DFT results

Within r2SCAN meta-GGA, a Ga atom (bonded to 4 O; 2.96 Å from the defect) at interstitial H (charge -1; as H on metal; nearest metals Zn at 1.6 Å, Ga at 2.6 Å, Zn at 2.7 Å, Zn at 3.0 Å and Ga at 3.0 Å) in amorphous Ga-Zn oxide (Ga:Zn = 1:5) (remark: such values missed their lab check; a learned potential made the glass; usually not the lowest form at this charge; includes a lasting rearrangement of the glass; the sign means little, as η is near 1) is found to have a quadrupole coupling C_Q of ⁷¹Ga of 11.4 MHz and a field-gradient asymmetry η of 0.97.

Within HSE06 on r2SCAN geometries, a Ga atom (bonded to 4 O; 3.38 Å from the defect) at an O vacancy holding one H (charge -1; as H on metal; the missing O was bonded to 1 In and 2 Ga; nearest metals Ga at 1.4 Å, Ga at 1.6 Å, In at 2.4 Å, Ga at 2.9 Å and Ga at 3.4 Å) in amorphous oxide of In and Ga in the atomic ratio 1:5 (remark: such values missed their lab check; a learned potential made the glass; metals trap two of the electrons, and in HSE06 such forms are almost never as stable as charge +1) is found to have a quadrupole coupling C_Q of ⁷¹Ga of 11.9 MHz.

Within LAK on r2SCAN geometries, a Ga atom (bonded to 4 O; 3.48 Å from the defect) at an O vacancy holding two H (charge +2; as one H on metal and a hydroxyl; the missing O was bonded to 3 Ga; nearest metals Ga at 1.8 Å, Ga at 1.9 Å, Ga at 2.3 Å, Ga at 3.0 Å and Ga at 3.7 Å) in amorphous Ga2O3 (remark: such values missed their lab check; a learned potential made the glass) is found to have a quadrupole coupling C_Q of ⁷¹Ga of -21.4 MHz.

A Ga atom (bonded to 5 O; 3.56 Å from the defect) at an O vacancy holding one H (charge +1; as H on metal; the missing O was bonded to 2 In and 1 Ga; nearest metals In at 1.9 Å, Ga at 2.0 Å, In at 2.5 Å, In at 3.4 Å and In at 3.4 Å) in amorphous oxide of In and Ga in the atomic ratio 2:1 was studied in HSE06 on r2SCAN geometries (remark: such values missed their lab check; a learned potential made the glass), where its quadrupole coupling C_Q of ⁷¹Ga equals 14.3 MHz.

A Ga atom (neighbours O at 1.83, 1.84 and 1.85 Å; H at 1.63 Å; nearest metal Ga at 3.07 Å; 1.63 Å from the defect) at an O vacancy holding one H (charge +1; as H on metal; the missing O was bonded to 1 In, 1 Ga and 2 Zn; nearest metals Ga at 1.8 Å, Zn at 2.2 Å, In at 2.5 Å, Zn at 2.9 Å and Ga at 3.2 Å) in In-Ga-Zn oxide (amorphous, 1:1:2 metal atomic ratio) was studied in LAK on r2SCAN geometries (remark: such values missed their lab check; a learned potential made the glass), where its quadrupole coupling C_Q of ⁷¹Ga equals 10.8 MHz and its field-gradient asymmetry η equals 0.81.

A Ga atom (bonded to 4 O; 2.93 Å from the defect) at an O vacancy (charge 0; the missing O was bonded to 2 Ga and 1 Zn; nearest metals Ga at 1.3 Å, Zn at 1.8 Å, Ga at 2.4 Å, Ga at 2.9 Å and Zn at 3.5 Å) in amorphous Ga-Zn oxide (Ga:Zn = 5:1) was studied in r2SCAN meta-GGA (remark: such values missed their lab check; a learned potential made the glass), where its quadrupole coupling C_Q of ⁷¹Ga equals 32.2 MHz and its field-gradient asymmetry η equals 0.54.

Within HSE06 on r2SCAN geometries, a Ga atom (bonded to 4 O; 3.87 Å from the defect) at an O vacancy holding one H (charge +1; as H on metal; the missing O was bonded to 1 Ga and 2 Zn; nearest metals Zn at 1.6 Å, Zn at 1.9 Å, Ga at 2.8 Å, Ga at 3.2 Å and Ga at 3.4 Å) in amorphous Ga-Zn oxide (Ga:Zn = 1:1) (remark: such values missed their lab check; a learned potential made the glass; includes a lasting rearrangement of the glass) is found to have a quadrupole coupling C_Q of ⁷¹Ga of 12.9 MHz.

A Ga atom (neighbours O at 1.87, 1.87, 1.87 and 1.99 Å; H at 1.78 Å; nearest metal In at 3.00 Å; 1.78 Å from the defect) at interstitial H (charge -1; as H on metal; nearest metals Ga at 1.8 Å, In at 2.0 Å, In at 2.7 Å, Ga at 3.2 Å and In at 3.4 Å) in amorphous oxide of In and Ga in the atomic ratio 1:2 was studied in HSE06 on r2SCAN geometries (remark: such values missed their lab check; a learned potential made the glass; usually not the lowest form at this charge), where its quadrupole coupling C_Q of ⁷¹Ga equals -17.6 MHz and its field-gradient asymmetry η equals 0.18.